Calculated properties

* karrooite (MgTi$_{2}$O$_{5}$) [Cmcm], Cu replacing Ti, 25% Cu substitution: LAK theoretical largest eigenvalue gap in the neighborhood of the Fermi level 1.825 eV, theoretical HOMO-LUMO gap 0.000 eV [measured: undoped MgTi2O5 (pseudobrookite, Cmcm): band gap 3.4 eV]